crystal, space group, theory, result
Au4HfMg3, P4/mmm, r2SCAN, absolute value of the spin moment μ_S at the Hf site (SOC included) 0.29 Bohr magnetons
RuBi2Ba3O9, P-3c1, r2SCAN, absolute value of the spin moment μ_S at the Ru site (SOC included) 1.63 Bohr magnetons
MgTi2NiIr2Al2, P-4m2, r2SCAN, absolute value of the spin moment μ_S at the Ni site (SOC included) 0.85 Bohr magnetons
Pt7Ni2La2Ca, R-3m, r2SCAN, absolute value of the spin moment μ_S at the Ni site (SOC included) 0.63 Bohr magnetons